First-principles data

When the product complex of the gas-phase ligand exchange TiHI3 + SiH4 → TiH2I2 + SiH3I (singlet) is calculated with ωB97X-D3(BJ), the Si-I distance (bond that the reaction forms) is 2.46 Å and the Si-I Mayer bond order (bond that the reaction forms) is 0.99.